crystal  symmetry  method  theoretical spin-orbit-corrected G0W0 minimum direct gap [eV]  theoretical G₀W₀+SOC gap difference E$_{g}$(direct) − E$_{g}$(fundamental) [eV]
Mg$_{2}$BeTeSe$_{2}$  No. 156  G0W0@r2SCAN (with r2SCAN's spin-orbit coupling added)  3.66  0.00
SrTa2O6  Pnma  G0W0@r2SCAN (with r2SCAN's spin-orbit coupling added)  5.26  0.00
MgB$_{2}$N$_{2}$  No. 166  G0W0@r2SCAN  6.19  2.51
Sr$_{4}$Sb$_{2}$Se  No. 9  G0W0@r2SCAN (with r2SCAN's spin-orbit coupling added)  2.07  0.00
K2ZnI4  P21  G0W0@r2SCAN (with r2SCAN's spin-orbit coupling added)  5.25  0.00
Ag$_{2}$Hg$_{5}$GeS$_{8}$  No. 119  G0W0@r2SCAN (with r2SCAN's spin-orbit coupling added)  0.53  0.00
Ca$_{2}$Mg$_{2}$(CN$_{2}$)N$_{2}$  No. 62  G0W0@r2SCAN  2.71  0.06
3R-MoSe2  R3m  G0W0@r2SCAN (with r2SCAN's spin-orbit coupling added)  1.71  0.46
BiSbS3  Pnma  G0W0@r2SCAN (with r2SCAN's spin-orbit coupling added)  1.51  0.08
thortveitite-type Mg$_{2}$As$_{2}$O$_{7}$  No. 12  G0W0@r2SCAN (with r2SCAN's spin-orbit coupling added)  6.94  0.00
AlGeO3  P-3  G0W0@r2SCAN (with r2SCAN's spin-orbit coupling added)  5.87  0.06
half-Heusler ZrPdPb  F-43m  G0W0@r2SCAN (with r2SCAN's spin-orbit coupling added)  1.12  0.57
ZnBe3Te4  P-43m  G0W0@r2SCAN (with r2SCAN's spin-orbit coupling added)  2.86  0.00
Na$_{4}$CdP$_{2}$  No. 9  G0W0@r2SCAN (with r2SCAN's spin-orbit coupling added)  1.46  0.00
3R-MoS2  R3m  G0W0@r2SCAN (with r2SCAN's spin-orbit coupling added)  2.02  0.65
alpha-NaAlO$_{2}$  -  G0W0@r2SCAN  8.56  0.00